First-principles data

With PBEsol, we obtain for β-dimolybdenum nitride (biaxially strained by -2.4% in the (001) plane) a density of electronic states g(E) within roughly 0.2 eV on either side of the Fermi level of 0.650 states/eV per atom, an E_strain of 27.17 meV atom⁻¹ and a half-trace of the in-plane stress tensor (compression negative) of -16.16 GPa.